First-principles data

[HSE] Pb₃CdSeTe₃ (space group No. 8), under 4 GPa: cell parameter a = 14.40 Å, b-axis lattice constant = 4.356 Å, cell length c = 7.575 Å, mass density = 8.472 g/cm³, mean distance to the closest neighbouring atom = 2.990 Å, shortest Cd–neighbor distance in the first coordination shell = 2.871 Å
[r²SCAN] InGa₃Al₂N₆ (space group No. 21): cell parameter a = 4.541 Å, b-axis lattice constant = 13.62 Å, cell length c = 4.540 Å, mass density = 5.463 g/cm³, mean distance to the closest neighbouring atom = 1.935 Å
[r²SCAN] Ga₂Al₂P₃Sb (space group No. 160): cell parameter a = 3.983 Å, cell length c = 39.17 Å, mass density = 3.777 g/cm³, mean distance to the closest neighbouring atom = 2.395 Å
[r²SCAN] Sb₄N₆Se (space group No. 58) (remark: doubtful): cell parameter a = 6.657 Å
[r²SCAN] Mg3ZnV2O8 (space group R-3m), -1.2% uniaxial strain along [0001]: cell parameter a = 5.939 Å, cell length c = 14.18 Å, mass density = 4.236 g/cm³, mean distance to the closest neighbouring atom = 1.887 Å, shortest Zn–neighbor distance in the first coordination shell = 2.090 Å, longest Zn bond length in the first coordination shell = 2.090 Å
[r²SCAN] Bi₂YS₄Cl (space group No. 12), under 1.5 GPa: cell parameter a = 12.65 Å, b-axis lattice constant = 3.954 Å, cell length c = 8.379 Å, mass density = 5.814 g/cm³, mean distance to the closest neighbouring atom = 2.756 Å, shortest S–neighbor distance in the first coordination shell = 2.679 Å
[GGA-PBEsol] Mg₂V₂O₇ (magnesium pyrovanadate) (space group No. 12): cell parameter a = 6.319 Å, b-axis lattice constant = 8.647 Å, cell length c = 4.953 Å, mass density = 3.294 g/cm³, mean distance to the closest neighbouring atom = 1.779 Å, conventional unit-cell parameter β = 102.1 °; vs measured: Mg2V2O7 (triclinic, P-1): density = 3.26 g/cm³ (calculated from X-ray cell)
[r²SCAN] Mg₂Sc₆O (space group No. 225): cell parameter a = 9.097 Å, mass density = 2.950 g/cm³, mean distance to the closest neighbouring atom = 2.448 Å, shortest Mg–neighbor distance in the first coordination shell = 3.216 Å, longest Mg bond length in the first coordination shell = 3.216 Å
[HSE] NaB₆C (space group No. 38), +2% (001) biaxial strain: cell parameter a = 4.829 Å, b-axis lattice constant = 9.665 Å, cell length c = 5.659 Å, mass density = 2.511 g/cm³, mean distance to the closest neighbouring atom = 1.760 Å, shortest B–neighbor distance in the first coordination shell = 1.593 Å
[r²SCAN] InGa2NAsP (space group Pm), Pm order with 67% unlike pairs: cell parameter a = 6.589 Å, b-axis lattice constant = 3.801 Å, cell length c = 9.299 Å, mass density = 5.335 g/cm³, mean distance to the closest neighbouring atom = 2.205 Å, conventional unit-cell parameter β = 90.03 °
[GGA-PBEsol] CoCu₄In₃ (space group No. 156): cell parameter a = 2.932 Å, cell length c = 17.15 Å, mass density = 8.551 g/cm³, mean distance to the closest neighbouring atom = 2.581 Å
[GGA-PBEsol] Ta₂RhAuCo₂Cd₂ (space group No. 115): cell parameter a = 4.117 Å, cell length c = 14.37 Å, mass density = 13.70 g/cm³, mean distance to the closest neighbouring atom = 2.695 Å, shortest Co–neighbor distance in the first coordination shell = 2.633 Å, longest Co bond length in the first coordination shell = 2.911 Å